Relaxed structures from a DFT study of XeF2 adsorbed on a free monolayer of WS2

They can include metastable forms and reference structures, such as a clean host or a free molecule. Learned potentials proposed many of the starting structures, and made any amorphous part.

A slab (F2S32W16Xe), relaxed in r2SCAN+rVV10 with the first atom held:
51
Lattice="12.6823 0 0 -6.3411 10.9832 0 0 0 24" pbc="T T F"
S 1.585 0.915 5
S 4.756 0.913 5.003
S 7.926 0.912 5.002
S 11.096 0.913 5.001
S 0 3.66 5.002
S 3.17 3.659 5.002
S 6.342 3.658 5.002
S 9.512 3.658 5.002
S -1.584 6.405 5.003
S 1.585 6.403 5.004
S 4.755 6.404 5.001
S 7.927 6.404 5.002
S -3.168 9.149 5
S 0 9.149 5.003
S 3.17 9.15 5.002
S 6.339 9.149 5
W -0.002 1.83 6.563
W 3.171 1.829 6.564
W 6.342 1.828 6.564
W 9.512 1.828 6.564
W -1.584 4.574 6.564
W 1.585 4.573 6.567
W 4.756 4.573 6.562
W 7.927 4.574 6.564
W -3.17 7.32 6.564
W 0 7.32 6.566
W 3.17 7.319 6.565
W 6.341 7.319 6.563
W -4.756 10.064 6.559
W -1.585 10.065 6.565
W 1.585 10.065 6.565
W 4.756 10.066 6.563
S 1.582 0.909 8.117
S 4.757 0.912 8.126
S 7.927 0.913 8.127
S 11.097 0.913 8.126
S -0.001 3.659 8.128
S 3.173 3.659 8.127
S 6.341 3.659 8.126
S 9.512 3.659 8.127
S -1.585 6.404 8.127
S 1.586 6.404 8.129
S 4.756 6.403 8.126
S 7.926 6.404 8.126
S 0 9.15 8.128
S -3.172 9.151 8.126
S 3.171 9.15 8.127
S 6.342 9.15 8.124
F 1.655 2.647 10.828
Xe 2.685 1.141 11.655
F -2.637 10.629 12.49

A slab (F2S32W16Xe), relaxed in r2SCAN+rVV10 with the first atom held:
51
Lattice="12.6823 0 0 -6.3411 10.9832 0 0 0 24" pbc="T T F"
S 1.585 0.915 5
S 4.754 0.915 4.995
S 7.927 0.914 4.996
S 11.098 0.915 4.998
S 0 3.66 4.998
S 3.168 3.659 4.995
S 6.339 3.66 4.992
S 9.515 3.659 4.994
S -1.585 6.406 4.997
S 1.585 6.405 4.997
S 4.754 6.408 4.994
S 7.927 6.409 4.993
S -3.171 9.153 4.997
S 0 9.151 4.996
S 3.171 9.152 4.996
S 6.341 9.153 4.997
W 0 1.83 6.561
W 3.172 1.83 6.561
W 6.34 1.829 6.556
W 9.512 1.83 6.558
W -1.585 4.575 6.56
W 1.586 4.574 6.56
W 4.752 4.576 6.555
W 7.928 4.577 6.551
W -3.17 7.322 6.558
W 0 7.321 6.559
W 3.17 7.321 6.559
W 6.34 7.321 6.557
W -4.756 10.067 6.56
W -1.585 10.068 6.558
W 1.585 10.066 6.558
W 4.755 10.067 6.56
S 1.586 0.915 8.124
S 4.758 0.914 8.122
S 7.926 0.914 8.118
S 11.096 0.915 8.123
S 0 3.661 8.123
S 3.172 3.661 8.123
S 6.341 3.666 8.107
S 9.509 3.661 8.12
S -1.586 6.406 8.121
S 1.585 6.406 8.121
S 4.756 6.405 8.12
S 7.926 6.405 8.118
S -3.17 9.152 8.121
S -0.001 9.152 8.121
S 3.17 9.151 8.121
S 6.341 9.151 8.121
F 5.05 2.774 10.908
Xe 6.929 2.713 11.597
F 8.799 2.651 12.283
